Simulation summary

With rev-vdW-DF2, we obtain for the dissociation of adsorbed SiHN(CH3)2 into adsorbed SiN(CH3)2 and H on Si/Ti-terminated C54 TiSi2(131) (a < b < c setting) a dTS(Si-H), breaking bond of 3.17 angstrom, a magnitude of the TS imaginary frequency with the slab atoms held fixed of 83 cm^-1, a q_ads(TS), net Bader charge of -0.65 e and an E_ZPE(TS) − E_ZPE(IS) of -0.08 eV.